r²SCAN with half a core hole run on InGaZnO4 (amorphous, low density, 4.75 g/cm³), O atom (neighbours Zn at 1.91 Å (which has 3 O), In at 2.10 Å (5 O), In at 2.10 Å (4 O); 2.87 Å from the defect) at an O vacancy (charge 0; the missing O was bonded to 2 In, 1 Ga and 1 Zn; nearest metals Zn at 1.8 Å, Ga at 1.9 Å, In at 2.6 Å, In at 2.6 Å and Ga at 3.3 Å) (remark: such values missed their lab check; a learned potential made the glass) finished: O K-edge NEXAFS onset shift referenced to the same atom without the defect = -0.39 eV, centre-of-gravity shift of the O K-edge absorption spectrum with respect to the same atom in the defect-free cell = -0.06 eV
r²SCAN with a full core hole run on amorphous InGaO_x (In/Ga = 1/1), O atom (of a hydroxyl; neighbours In at 2.22 Å (which has 5 O), In at 2.23 Å (5 O), In at 2.23 Å (6 O); H at 1.019 Å; 1.02 Å from the defect) at interstitial H (charge +1; as a hydroxyl; nearest metals Ga at 2.4 Å, In at 2.6 Å, In at 2.6 Å, In at 2.7 Å and In at 2.9 Å) (remark: such values missed their lab check; a learned potential made the glass) finished: O K-edge NEXAFS onset shift referenced to the same atom without the defect = 1.89 eV, centre-of-gravity shift of the O K-edge absorption spectrum with respect to the same atom in the defect-free cell = 1.20 eV
r²SCAN with half a core hole run on amorphous mixed oxide of indium, gallium and zinc in the atomic proportions 2:3:1, O atom (neighbours Ga at 1.93 Å (which has 4 O), In at 2.22 Å (6 O), Zn at 2.22 Å (4 O), In at 2.34 Å (6 O); 3.91 Å from the defect) at an O vacancy (charge +2; the missing O was bonded to 1 In and 2 Ga; nearest metals In at 1.9 Å, Ga at 2.5 Å, Ga at 2.6 Å, Ga at 3.0 Å and Ga at 3.3 Å) (remark: such values missed their lab check; a learned potential made the glass) finished: O K-edge NEXAFS onset shift referenced to the same atom without the defect = 0.90 eV, centre-of-gravity shift of the O K-edge absorption spectrum with respect to the same atom in the defect-free cell = -0.31 eV
r²SCAN with half a core hole run on amorphous In-Ga oxide (In:Ga = 1:5), O atom (neighbours Ga at 1.81 Å (which has 4 O), Ga at 1.91 Å (4 O), Ga at 2.01 Å (6 O); 3.63 Å from the defect) at an O vacancy (charge 0; the missing O was bonded to 3 Ga; nearest metals Ga at 1.4 Å, Ga at 1.8 Å, Ga at 2.2 Å, Ga at 3.4 Å and Ga at 3.4 Å) (remark: such values missed their lab check; a learned potential made the glass) finished: O K-edge NEXAFS onset shift referenced to the same atom without the defect = -0.07 eV, centre-of-gravity shift of the O K-edge absorption spectrum with respect to the same atom in the defect-free cell = -0.17 eV